orthorhombic NdGeF (Cmcm) by Meep, on r2SCAN -> wire-grid extinction ratio (ER) at λ = 193 nm 16.2 dB, wire grid polarizer transmission (193 nm) 28 %
hexagonal CsMo3Se3 (P63/m) by Meep, on r2SCAN+rVV10 -> wire-grid extinction ratio (ER) at λ = 193 nm 19.9 dB, wire grid polarizer transmission (193 nm) 28 %
rhombohedral CaNi(CO3)2 (R-3), gap: G0W0, wavelength: 193, period: 100, width: 30, height: 150 by Meep, on r2SCAN+U with the gap of VASP's G₀W₀@r2SCAN -> wire-grid extinction ratio (ER) at λ = 193 nm 4.9 dB, wire grid polarizer transmission (193 nm) 71 %
eta carbide (Fe2C) by Meep, on r2SCAN+rVV10 -> wire-grid extinction ratio (ER) at λ = 193 nm 21.2 dB, wire grid polarizer transmission (193 nm) 34 %
orthorhombic La4Ga6O15 (Ima2) by Meep, on r2SCAN with the gap of HSE06 -> wire-grid extinction ratio (ER) at λ = 193 nm 9.3 dB, wire grid polarizer transmission (193 nm) 54 %
NiGeO3 (R-3) by Meep, on r2SCAN with the gap of HSE06 -> wire-grid extinction ratio (ER) at λ = 193 nm 6.9 dB, wire grid polarizer transmission (193 nm) 64 %
rhombohedral CuCrO2 (R-3m) by Meep, on r2SCAN+U with the gap of HSE06 -> wire-grid extinction ratio (ER) at λ = 193 nm 31.3 dB, wire grid polarizer transmission (193 nm) 28 %
orthorhombic YPdGa (Pnma) by Meep, on r2SCAN -> wire-grid extinction ratio (ER) at λ = 193 nm 15.5 dB, wire grid polarizer transmission (193 nm) 26 %